DFT results

Crystal  Space group  Case  Method  Remark  Result
beta-silicon nitride  P63/m, hexagonal  complex formed by a nitrogen vacancy and an aluminum atom occupying a silicon lattice site, charge +1, spin 1/2, on the N site with 3 Si at a mean 1.73 Å, about Cs symmetry, nucleus: N with 3 Si at 1.69 to 1.76 Å, 1.69 Å from the atom with the most spin, mean of 2 alike, the higher in isotropic coupling's size of 2 such  HSE  this charge is never the stable one  isotropic part of the nitrogen-14 hyperfine tensor 6.15 MHz; dipolar hyperfine coupling T of ¹⁴N (A∥ = A_iso + 2T) 1.68 MHz; CQ(¹⁴N) -2.24 MHz; EFG asymmetry parameter η 0.23; Voronoi atomic spin population ρ 0.031 electrons; atomic s spin population ρs (PAW sphere) 0.002 electrons
wurtzite gallium nitride  P63mc, hexagonal  complex formed by a gallium vacancy and a germanium atom occupying a gallium lattice site, charge +1, spin 3/2, about C1 symmetry, nucleus: N with 3 Ga at 1.92 to 1.94 Å, 3.6 Å from the atom with the most spin, mean of 2 alike  r²SCAN on HSE06 geometries  the ground state is unsure; in a test radical the isotropic part was over 25% off the all-electron value  isotropic part of the nitrogen-14 hyperfine tensor 20.0 MHz; dipolar hyperfine coupling T of ¹⁴N (A∥ = A_iso + 2T) 12.4 MHz